Simulation summary

According to optB86b-vdW, ordered Ba₀.₅Sr₀.₅CuSb (Imm2, no. 44) (remark: doubtful: it includes the strain energy of another functional's geometry) has an energy of mixing from BaCuSb and SrCuSb in the P63/mmc structure of 8.023 meV/atom.
According to HISS, ordered Ba₀.₇₅Sr₀.₂₅CuSb (C2/m, no. 12) has an energy of mixing from BaCuSb and SrCuSb in the P63/mmc structure of 4.493 meV/atom.